First-principles data

We ran DFT-r2SCAN on the vacancy–S complex (VN–SN) in wurtzite gallium mononitride (space group P63mc) (in the q = 0 charge state) (remark: such values missed their lab check) and found that its mean initial-state N 1s binding energy shift of 2 atoms at 2.8 Å from the defect centre, relative to the pristine crystal is -0.14 eV, its mean initial-state N 1s binding energy shift of 2 atoms at 2.9 Å from the defect centre, relative to the pristine crystal is -0.12 eV, its mean initial-state N 1s binding energy shift of 2 atoms at 3.4 Å from the defect centre, relative to the pristine crystal is 0.10 eV, its initial-state N 1s core-level binding energy shift relative to the pristine crystal for an atom 4.1 Å from the defect center is -0.36 eV, its initial-state N 1s core-level binding energy shift relative to the pristine crystal for an atom 4.2 Å from the defect center is -0.23 eV and its mean initial-state N 1s binding energy shift of 2 atoms at 4.4 Å from the defect centre, relative to the pristine crystal is 0.04 eV.
When N_O in amorphous In-Ga-Zn-O (In:Ga:Zn = 3:2:1) (net defect charge -1, nitrogen as nitride, bound to gallium at 1.89 Å and to three indium atoms at 2.08, 2.13 and 2.13 Å) is calculated with DFT-r2SCAN (remark: a learned potential made the glass), the highest harmonic LVM wavenumber of the defect in a rigid host is 735 cm-1 and the Bader charge q_Bader of that N is -1.55 e.
We ran LAK on Al6Re (space group Cmcm) (remark: not checked against measurements) and found that its ρ₀λ product along a (constant mean free path approximation) is 50.4 ×10⁻¹⁶ Ω m², its ρ₀λ product along b (constant mean free path approximation) is 26.5 ×10⁻¹⁶ Ω m², its ρ₀λ product along c (constant mean free path approximation) is 21.7 ×10⁻¹⁶ Ω m² and its product of bulk resistivity and electron mean free path, averaged over current directions, with constant mean free path is 28.9 ×10⁻¹⁶ Ω m².
When a shorted capacitor of tetragonal (P4mm) PbZr0.5Ti0.5O3 (001) between RuO2-ended SrRuO3(001) electrodes (17 cation planes thick, ending in PbO, ordered alloy, cubic perovskite SrRuO3 strained to fit the film, abrupt single-domain model) is calculated with LDA on r2SCAN+rVV10 geometries (remark: not checked against measurements; sensitive to spin), the E_⊥ in the film (normal to the film plane, negative if opposing P) is -3.1 MV/cm.